Calculations on an interstitial O atom in N2TaTi (I41/amd) (lowest-energy configuration, first shell of O: 2 Ti + 2 Ta + 4 N, with respect to isolated O2) with r2SCAN+rVV10 on rescaled r2SCAN geometries (remark: not checked against measurements; the real crystal is probably full of vacancies, unlike this ideal one) yield a solution energy without ZPE correction of 0.69 eV and a dissolution energy with r2SCAN zero-point correction of 0.77 eV.
With optB86b-vdW on r2SCAN geometries, we obtain for Ir on N's site in TiAlN2 (I41/amd) (an ordered alloy) (remark: not checked against measurements) a defect formation energy of dissolved Ir, chemical potentials set by bulk Ir and N2 of 8.72 eV.
With PBEsol on r2SCAN geometries, we obtain for an Co atom inserted into amorphous ZrSiO4 (charge state +2, EF at midgap, averaged over the lowest-energy site of each cell) (remark: not checked against measurements; a learned potential made the glass) an insertion energy relative to bulk Co of 1.23 eV and an insertion energy relative to an isolated Co atom of -4.59 eV.
Calculations on Ag substituting for vanadium in NV2 (P-31m) (chemical-potential range limited by precipitation of the pure elements or by vacancies forming spontaneously, without other compounds as competing phases) with RPBE on r2SCAN geometries (remark: not checked against measurements) yield a dissolution energy of Ag from bulk Ag (V-rich) of 4.14 eV and a dissolution energy of Ag from bulk Ag (N-rich) of 2.87 eV.